formula & case & theory & remark & result \\
\hline
amorphous SiO₂ surface model (OH coverage = 4.1 nm⁻²) & band of the symmetric Si-Cl stretch of Cl bonded to Si (mixed with the skeletal bend at Si bonded to two Cl, O and Si; Si-Si stretch of Si bonded to three Cl and Si; the lower in wavenumber of 2 such; one mode per cell) at the reacting site after the step O-H* + Si2Cl6 → O-Si(SiCl3)Cl2* + HCl (SiCl3 = trichlorosilyl), 1.5 nm² cell & rev-vdW-DF2 & not checked against measurements; one small patch, and a learned potential made the glass; the product may have lower forms; less sure, as it couples to atoms that were held & infrared intensity per cell for polarization perpendicular to the surface 4.2 km/mol \\
(0001)-oriented β-Si₃N₄ with 6.0 NH₂ and 6.0 NH surface species per nm² & band of the C-C stretch of CH3 bonded to C (mixed with the N-C stretch of CH3 bonded to N; one mode per cell) at the reacting site after the step N-Hf(NH2)(NEtMe)2* + NH3 → N-Hf(NH2)2(NEtMe)* + HNEtMe (earlier: Hf(NEtMe)4 binds at N-H and loses NEtMe as HNEtMe, then NH3 replaces the grafted group's NEtMe with NH2, releasing HNEtMe), 1.5 nm² cell & r2SCAN+rVV10 & not checked against measurements; the product may have lower forms & infrared intensity per cell for polarization perpendicular to the surface 8.0 km/mol \\
bare Mo(110) & band of the up-and-down vibration of H bonded to three Mo (mixed with the in-plane vibration of H bonded to three Mo; one mode per cell) at the reacting site before the step Cl* + H* → HCl (earlier: HCl dissociates at a bond to H), 1.1 nm² cell & r2SCAN+rVV10 & not checked against measurements & infrared intensity per cell for polarization perpendicular to the surface 0.4 km/mol \\
a-InGaZnO₄, bare surface & band of the symmetric Zn-O stretch of O bonded to Al and two Zn (one mode per cell) at the reacting site after the step AlMe2* → AlMe* + Me* (earlier: AlMe3 monomer dissociates at its bond to Me), 1.2 nm² cell & DFT-PBEsol & not checked against measurements; one small patch, and a learned potential made the glass; the product may have lower forms; less sure, as it couples to atoms that were held; rough, from few k-points & in-plane IR intensity per cell (x + y) 22 km/mol \\
H:Si(001)-2×1 & band of the bend of SiH bonded to two Si and Sn (mixed with the bend of SiH bonded to three Si; the higher in wavenumber of 2 such; one mode per cell) at the reacting site before the step H* + H* → H2(g) (at neighbouring atoms of two dimers in one row (Si-H and Sn-H)), 2.4 nm² cell & DFT-PBEsol & not checked against measurements & infrared intensity per cell for polarization perpendicular to the surface 0.0 km/mol \\